First-principles data

crystal, symmetry, system, functional, result
potassium permanganate, #62, -, HSE06, theoretical band gap 3.27 eV
Ca2NiSi3, #69, "(010) surface plane, ISPIN = 1", r2SCAN, surface formation energy 1.25 J/m^2
Rh2PtSn, #59, -, r2SCAN, modulus of elasticity in shear 48 GPa; Young's modulus of elasticity 134 GPa
MnSc2O4, #227, -, r2SCAN+U, V/N 12.3 Å^3/atom
Ti3Mn5Al, P63/mcm, -, PBEsol, magnetization M 0.00 Bohr magnetons per atom
GeAs2Se5, #166, ISPIN = 1, r2SCAN+rVV10, V/N 22.9 Å^3/atom
NiHfS3, #62, -, r2SCAN+rVV10, ρ 5.96 g/cm³; decomposition energy (negative if stable) 40 meV atom⁻¹; cohesive energy 5.41 eV/atom
Ti2SiO6, #82, -, r2SCAN+rVV10, "theoretical smallest direct band-gap energy E_g,dir 2.70 eV"